Ta2NbC3 (space group #164)
functional: PET-MAD-S 1.6 (machine-learned potential)
formation enthalpy: -0.72 eV per atom

Fe3Co2Pd (space group #123)
functional: LDA (VWN)
magnetization M: 2.00 Bohr magnetons per atom

rutile VO2 (001) surface, 5.6 Å slab
functional: PBEsol
E_surf: 1.25 J/m^2

SiSSe (space group #156)
functional: r2SCAN+D3(BJ)
lattice constant a: 3.378 Å
length of lattice vector c: 6.000 Å
D_calc: 3.896 g/cm^3
mean NN distance: 2.368 Å
average spacing between adjacent layers: 6.000 Å
expt.: SiSSe (phase not stated): density 2.63 g/cm³ (orthorhombic, shock-synthesised)

TiPtSi (010) surface (space group #62), 5.7 Å slab
functional: r2SCAN+SOC
remark: doubtful: it includes the strain energy of another functional's geometry
E_surf: 2.40 J/m^2

ordered In0.25Al0.75N (space group #156)
functional: PBE
lattice constant a: 3.230 Å
length of lattice vector c: 10.55 Å

SrCuSb (11-20) surface (space group #194), 4.5 Å slab
functional: PBE
ionisation energy: 3.83 eV

Ga2Te5 (space group I4/m), neutral Te vacancy (3-fold site), 28-atom cell, Te-rich
functional: SevenNet-0 (machine-learned potential)
energy of formation: 1.34 eV

MgIn2N2 (11-20) surface (space group #166), 10.0 Å slab
functional: PBEsol
calculated bandgap: 0.00 eV

Hf5ZrCN5 (space group P1), P substituting for C, 1 in 4
functional: PBE
DOS within ~0.4 eV of E_F: 0.295 states/eV per atom

AlCu (11-20) surface (space group #187), 9.8 Å slab
functional: PBE
work function φ: 3.99 eV

HfSnGe2O8 (space group #82)
functional: PBEsol
average volume per atom: 10.4 Å³/atom

CoCu2, (0001) film, about 13 Å thick ({111} on the underlying cubic axes), with Ag for the outermost Cu
functional: LDA
magnetization M: 0.54 Bohr magnetons per atom

AgSe, slab cut parallel to the (110) plane, thickness ≈ 10 Å, Br substituted for the outermost Se
functional: r2SCAN+SOC
DOS within ~0.2 eV of E_F: 0.739 states/eV per atom

Ge4TeS3Se4, nanosheet
functional: PBE
mean NN distance: 2.502 Å
thickness excluding van der Waals radii: 3.373 Å
lattice constant a: 7.256 Å
lattice parameter b: 12.20 Å
mean interatomic distance between sulfur and its 3 nearest neighbouring atoms: 2.454 Å
mean interatomic distance between tellurium and its 3 nearest neighbouring atoms: 2.828 Å

3R-WS2, nanosheet, N = 2 layers
functional: vdW-DF-cx
calculated direct gap E_g,dir: 1.878 eV
expt.: bulk WS2 (3R, R3m): smallest direct gap 2.06 eV (77 K, A exciton transition energy, exciton binding not added)

ordered Zr0.5Ti0.5O2 (100) surface (space group #31), 3.9 Å slab
functional: vdW-DF-C09
CBM depth below vacuum: 3.24 eV

MgZn2O3 (space group #186), V_Mg^0 center, 36-site supercell
functional: BLYP+D3
total spin magnetic moment of the cell: 1.946 μ_B
maximum local spin moment: 0.377 μ_B

Cd2ZnSSe2 (100) surface (space group #119), 8.4 Å slab
functional: HSE06@PBE
calculated direct gap E_g,dir: 2.369 eV

InSe (010) surface (space group #58), 22.1 Å slab
functional: r2SCAN
calculated bandgap: 0.00 eV
expt.: bulk InSe (rhombohedral, R3m): band gap 1.32 eV (indirect)

NaSbO2 (space group C2/c)
functional: PBEsol
shear sound speed (polycrystalline): 2.193 km/s
Θ_D (elastic): 293.5 K

Au3CdSn (space group P3m1)
functional: PBEsol
average volume per atom: 20.7 Å³/atom

Li4NH (001) surface (space group #88), 7.4 Å slab
functional: LDA
calculated bandgap: 0.94 eV

InAlAsSb (11-20) surface (space group #160), 8.8 Å slab
functional: PBE
mean NN distance: 2.569 Å
film thickness measured between the outermost atomic centers: 7.236 Å
smallest interatomic separation: 2.447 Å

InScNP (space group #160), V_In^0 center, 28-site supercell
functional: PBEsol
average outward displacement of the defect's nearest neighbors: -0.405 Å
greatest distance moved by any host atom: 1.769 Å

ZrGa2-type TiAl2, Hf_Ti center, sublattice concentration 1/12
functional: r2SCAN+SOC
remark: doubtful: it includes the strain energy of another functional's geometry
ΔE_sub: 0.11 eV

Na2Te (space group Fm-3m), neutral Te interstitial, 24-atom cell, Te-rich
functional: PBE+D3(BJ)
remark: doubtful: it includes the strain energy of another functional's geometry
energy of formation: 1.14 eV

HfMoN2 (11-20) surface (space group #187), 8.9 Å slab
functional: PBEsol
work function φ: 3.97 eV

diamond (C), P_C center, sublattice concentration 1/32
functional: SCAN
remark: doubtful
total spin magnetic moment of the cell: 0.139 μ_B
maximum local spin moment: 0.007 μ_B

ordered As2S1.5Se1.5 (space group #8)
functional: MACE-MPA-0+D3(BJ) (machine-learned potential)
remark: without LO-TO splitting
highest-frequency Γ mode without LO–TO splitting: 330 1/cm

scheelite-type ZrSiO4 (001) surface, 7.8 Å slab
functional: PET-OMAD-S (machine-learned potential)
E_surf: 1.05 J/m^2

SiGeO4 (space group P21/c)
functional: rigid-ion Morse (force field)
average volume per atom: 8.9 Å³/atom